Calculated properties

CsTlCdTe3 [Cc]
functional: r²SCAN+rVV10
calculated density: 5.65 g cm⁻³
formation energy with respect to competing phases: 28 meV per atom
cohesion energy: 2.63 eV/atom

MgBeSiO4 [Pnma], (011) surface
functional: r2SCAN
surface energy: 1.6 J m⁻²

ScAl3N4 [Pmn21]
functional: PBEsol, for one domain at 0 K
magnitude of d33 along [001]: 15.8 pC/N

Mg3ZnS4 [P3m1]
functional: HSE06
magnetic moment: 0.0 μB per atom

Ca3As2O6 (010) [P21/c]
functional: r2SCAN
surface energy: 0.3 J m⁻²

AgGaAl [F-43m]
functional: r2SCAN
volume: 19 Å^3/atom

TlBiSe2 [R-3m]
functional: r²SCAN+rVV10
magnetic moment: 0.0 μB per atom

CdSiSb2 [I-42d], temperature: 300
functional: Boltzmann equation in PET-MAD, on a structure that the potential relaxed and DFT didn't
MLIP-BTE fraction of phonon thermal conductivity arising from intermode tunneling at 300 K: 1.21 %
proportion of heat-carrying phonon scattering due to 4-phonon interactions at 300 K (Peierls-Boltzmann equation, machine-learning force field): 16.2 %
phonon mean free path at 50% cumulative lattice thermal conductivity at 300 K (BTE, machine-learning potential): 210.6 nm
κL along a at 300 K (MLIP, BTE): 8.03 W/(m·K)
BTE-calculated LTC along the b axis at 300 K using a machine-learning force field (MLFF): 8.03 W/(m·K)
lattice thermal conductivity along [001] at 300 K obtained by solving the BTE with MLIP force constants: 7.55 W/(m·K)